First-principles data

[r²SCAN-D4//ωB97X-D3(BJ)] vapor-phase conversion of SiH(CH3)3 and Zn(C2H5)2 into SiH(CH2CH3)(CH3)2 and Zn(C2H5)(CH3) by exchange of ligands (remark: not checked against measurements): ΔH‡ (298 K, singlet path, vs. separated reactants) = 175.5 kJ/mol
[r²SCAN-D4//PBE0-D3(BJ)] gas-phase reaction TaF5 + H2O → TaF4(OH) + HF (remark: not checked against measurements; the saddle lies below the separated products; the barrier from the reactants' complex may be much higher): single-step enthalpy of the transition state relative to separated reactants at 298 K = -5.0 kJ/mol
[CCSD(T)//PBE0-D3(BJ)] gas-phase reaction ZnMe(OiPr) → ZnHMe + Me2CO (remark: not checked against measurements): single-step barrier height in enthalpy at 298 K = 134.4 kJ/mol
[ωB97M-V//PBE0-D3(BJ)] gas-phase reaction Zn(N(CH3)2)(C2H5) → ZnH(N(CH3)2) + C2H4 (remark: this method missed its lab check on main-group barriers): activation enthalpy of an individual reaction step at 298 K = 199.9 kJ/mol
[r²SCAN-D4//ωB97X-D3(BJ)] gas-phase silylation Cu(iPr-amd) + SiH4 → Cu(SiH3) + HiPr-amd, HiPr-amd: N,N'-diisopropylacetamidine, iPr-amd: N,N'-diisopropylacetamidinate (remark: not checked against measurements; the saddle lies below the separated products): ΔH‡ (298 K, singlet path, vs. separated reactants) = -47.4 kJ/mol
[PBE0-D3(BJ)//ωB97X-D3(BJ)] the gas-phase abstraction Co(tmeda)Cl2 + SiH3 → Co(tmeda)Cl + SiH3Cl, tmeda: tetramethylethylenediamine (remark: the same calculation in ωB97M-V missed its lab check on activation energies; the saddle lies below the separated products): enthalpy barrier at 298 K with respect to the free reactants on the triplet potential energy surface = -62.5 kJ/mol
[CCSD(T)//PBE0-D3(BJ)] the gas-phase reaction AlHMe2 + HF → AlHMeF + CH4 (remark: not checked against measurements; the reactants first form a complex; the barrier from the reactants' complex may be much higher): single-step enthalpy of the transition state relative to separated reactants at 298 K = -21.0 kJ/mol
[CCSD(T)//ωB97X-D3(BJ)] reaction WOCl4(g) + SiHCl3(g) → WO(SiCl3)Cl3(g) + HCl(g) (remark: not checked against measurements; its basis overbinds saddles with such heavy atoms, so the barrier is probably too low): ΔH‡ (298 K, singlet path, vs. separated reactants) = 152.1 kJ/mol
[ωB97M-V//PBE0-D3(BJ)] gas-phase reaction ZrCl3(OtBu) → ZrCl3(OH) + Me2C=CH2 (remark: not checked against measurements): single-step barrier height in enthalpy at 298 K = 192.3 kJ/mol, Gibbs free energy of activation at 298 K and 1 bar (one step) = 189 kJ/mol, Gibbs free energy of activation at 500 K and 1 bar (one step) = 187 kJ/mol, Gibbs free energy of activation at 700 K and 1 bar (one step) = 185 kJ/mol
[PW6B95-D3(BJ)//ωB97X-D3(BJ)] gas-phase abstraction pathway from RuCl4 + SiH3 to RuCl3 + SiH3Cl (remark: the same calculation in ωB97M-V missed its lab check on activation energies; a ground state's spin is unsure): enthalpy of activation at 298 K (doublet pathway, from separated reactants) = -12.3 kJ/mol
[PBE0-D3(BJ)] the gas-phase reaction Co(EtCp)2 + H2 → Co(EtCp)H + EtCpH (remark: not checked against measurements; the saddle lies below the separated products; a ground state's spin is unsure; the products need a change of spin; oxidative addition wasn't searched): single-step enthalpy of the transition state relative to separated reactants at 298 K = 135.5 kJ/mol, entropy change from separated reactants to the transition state of one step (298 K, 1 bar) = -104 J/(mol K)
[CCSD(T)//PBE0-D3(BJ)] gas-phase reaction Sn(OiPr)2 → Sn(OH)(OiPr) + propene (remark: not checked against measurements): single-step barrier height in enthalpy at 298 K = 257.7 kJ/mol